DFT results

- oxygen interstitial defect in a-In-Ga-O, In/Ga = 2/1, where the defect of charge 0 is a peroxide species, first O coordinated to Ga at 1.92 Å and In at 2.18 Å, second to In at 2.15 and 2.26 Å: HSE06 (relaxed in HSE06) (remark: a learned potential made the glass; not checked against measurements, and a related check on crystals missed; one site in one model) (0/−1) level's depth below the conduction band minimum 0.35 eV, (−1/−2) level's depth below the conduction band minimum 1.29 eV, (0/−2) level relative to the valence band maximum 1.66 eV, (0/−1) level relative to the valence band maximum 2.13 eV, (−1/−2) level relative to the valence band maximum 1.19 eV
- amorphous indium gallium zinc oxide (In:Ga:Zn = 3:1:1 in atomic ratio) with interstitial oxygen, where, in charge state 0, a peroxide bond joins an O lying 1.99 Å from Zn and 2.18 Å from In to an O lying 2.15, 2.24 and 2.64 Å from three In atoms: HISS (remark: a learned potential made the glass; not checked against measurements, and a related check on crystals missed; one site in one model; includes a lasting rearrangement of the glass) (0/−2) level's depth below the conduction band minimum 0.88 eV, (0/−2) level relative to the valence band maximum 2.19 eV
- interstitial O₂ in amorphous Ga-Zn-O (Ga:Zn = 5:1), void-adjacent site where it sits as triplet O₂ in charge state 0, neither O bonded to a metal: DD-PBE0 (remark: a learned potential made the glass; not checked against measurements, and a related check on crystals missed; one site in one model) (0/−2) level's depth below the conduction band minimum 1.57 eV, (0/−1) level's depth below the conduction band minimum 1.76 eV
- hydrogen interstitial defect in a-Sn-Zn-O, Sn/Zn = 1/1, number of atoms: 155, sample index: 2: HSE06 (remark: a learned potential made the glass; not checked against measurements; the RPA puts such levels lower in energy; corrected for the glass's own relaxation) conduction band minimum minus the (+1/-1) transition level from the lowest formation energy over sites in each charge state (only the hydride included for -1) -0.94 eV
- Mo-substitutional Y in freestanding ML 2H-MoSe₂: rev-vdW-DF2 (remark: such values missed their lab check) (−1/−2) level's depth below the conduction band minimum 0.05 eV
- substitutional F at the O site in a-InGaZnO with In:Ga:Zn = 2:3:1, on the oxygen site formerly bound to gallium at 1.91 Å, zinc at 1.95 and 1.98 Å and indium at 2.20 Å: r²SCAN (remark: a learned potential made the glass; not checked against measurements; one site in one model; one of its charges may have a lower form; the ion has left its site, so it's more like an interstitial near a neutral vacancy; a lower form of another sort isn't counted) (+1/−1) level's depth below the conduction band minimum -0.64 eV
- hydrogen interstitial defect in a-In-W-O, In/W = 14/1, number of atoms: 156, sample index: 3: r²SCAN (remark: a learned potential made the glass; not checked against measurements; the RPA puts such levels lower in energy; the trap may ionise in a larger cell) defect level +1/-1 below EC (positive = below the CBM), with each charge state at its minimum-energy site -1.09 eV
- O vacancy in amorphous In–Ta–O with a cation ratio In:Ta of 5:1, average of 4 sites, O surrounded by 2 In + 1 Ta: HSE06 (remark: a learned potential made the glass; not checked against measurements; the RPA puts such levels lower in energy; single trapped electrons weren't searched, and may be lower in hybrids; some of its traps are shallow in r2SCAN, and may ionise in a larger cell; at some sites another trap is over 1 eV lower) (+2/0) level's depth below the conduction band minimum -0.81 eV, trap depth below EC of the (+2/0) level, after any downhill migration hop in each charge state -0.85 eV
- amorphous indium aluminum zinc oxide (In:Al:Zn = 3:1:2 in atomic ratio) with interstitial hydrogen, mean across samples: DD-PBE0 (remark: a learned potential made the glass; not checked against measurements; some of its traps are shallow in r2SCAN, and may ionise in a larger cell) defect level +1/-1 below EC (positive = below the CBM), with each charge state at its minimum-energy site -0.19 eV
- F on O's site in amorphous In-Ga-Zn oxide (In:Ga:Zn = 10:1:1), at an O site originally bonded to In at 2.09 Å, In at 2.15 Å, In at 2.26 Å, In at 2.42 Å: HISS (remark: a learned potential made the glass; not checked against measurements; one site in one model; one of its charges may have a lower form; the ion has left its site, so it's more like an interstitial near a neutral vacancy) (+1/−1) level's depth below the conduction band minimum -0.69 eV
- interstitial O₂ in amorphous In-Ga-O (In:Ga = 1:5), adjacent to a void, where the 0 charge state is a spin-triplet O₂ molecule with one O coordinated to In at 2.55 Å and the other to no cation: DD-PBE0 (remark: a learned potential made the glass; not checked against measurements, and a related check on crystals missed; one site in one model; includes a lasting rearrangement of the glass) (0/−2) level's depth below the conduction band minimum 1.45 eV, (0/−1) level's depth below the conduction band minimum 1.64 eV
- amorphous indium gallium zinc oxide (In:Ga:Zn = 2:1:2 in atomic ratio) with interstitial oxygen, site stable as a peroxide at charge 0, O coordinated by Ga (2.12 Å) and In (2.23 Å), its partner O by Ga (1.94 Å) and Zn (1.97 Å): HISS (remark: a learned potential made the glass; not checked against measurements, and a related check on crystals missed; a single hole may be bound too weakly; one site in one model; includes a lasting rearrangement of the glass) (0/−1) level's depth below the conduction band minimum 0.86 eV, (−1/−2) level's depth below the conduction band minimum 1.88 eV, (0/−1) level relative to the valence band maximum 2.45 eV, (−1/−2) level relative to the valence band maximum 1.43 eV
- ferroelectric LN, Siᵢ: HSE06 (remark: a lower state may be missing; the guest may have taken a host atom's site; the host's gap is unsure; this method missed its lab check) (+4/+2) level's depth below the conduction band minimum 1.00 eV
- interstitial H in amorphous In2O3 (in cells of 150 atoms), mean over samples: HSE06 (relaxed in HSE06) (remark: a learned potential made the glass; not checked against measurements; the RPA puts such levels lower in energy; some of its traps are shallow in r2SCAN, and may ionise in a larger cell) defect level +1/-1 below EC (positive = below the CBM), with each charge state at its minimum-energy site -1.13 eV
- hydrogen interstitial defect in a-Sn-Zn-O, Sn/Zn = 2/1, averaged across sites: DD-PBE0 (remark: a learned potential made the glass; not checked against measurements; some of its traps are shallow in r2SCAN, and may ionise in a larger cell) (+1/−1) level's depth below the conduction band minimum -0.37 eV, trap depth below EC of the (+1/-1) level, after any downhill migration hop in each charge state -0.42 eV
- interstitial O in amorphous In-Ga-Zn oxide (In:Ga:Zn = 3:1:2), at a site where it rests at charge 0 as a peroxide ion, with O bonded to Ga at 1.86 Å, In at 2.27 Å, and O bonded to Zn at 2.02 Å, In at 2.32 Å: HISS (remark: a learned potential made the glass; not checked against measurements, and a related check on crystals missed; a single hole may be bound too weakly; one site in one model) (0/−1) level's depth below the conduction band minimum 0.48 eV
- N-for-O substitution in amorphous Ga-Zn oxide with 1 Ga to every 2 Zn, averaged across sites: HSE06 (remark: a learned potential made the glass; not checked against measurements, and a related check on crystals missed; the RPA puts such levels lower in energy) (+1/−1) level's depth below the conduction band minimum 1.26 eV